Simulation summary

## hexagonal TaN in P-62m, (10-10) surface plane, ε-phase structure, 18.0 Å slab, with a stepped cut in a cell of 2.91 × 10.40 Å, on one of the slab's two faces, for the Ta atom 2.00 Å below the outermost atom
r2SCAN meta-GGA results
remark: r2SCAN probably overstates the clean faces' magnetism; may depend on the slab's thickness
q_Bader: 2.12 e
nearest Ta–N separation: 1.955 Å

## orthorhombic P in Cmce, (001) surface plane, black-phosphorus-type structure, axes a < c < b, 17.9 Å slab, with a stepped cut in a cell of 3.30 × 10.68 Å, for the P atom 1.28 Å below the outermost atom
r2SCAN+rVV10 results
q_Bader: 0.01 e
shortest P-P interatomic distance: 2.223 Å

## hexagonal AlN in P63mc, (01-12) surface plane, wurtzite structure, 18.3 Å slab, with a stepped cut in a cell of 6.21 × 7.96 Å at 67°, on one of the slab's two faces, for the N atom 1.58 Å below the outermost atom
r2SCAN meta-GGA results
remark: may depend on the slab's thickness
q_Bader: -2.35 e
nearest N–Al separation: 1.765 Å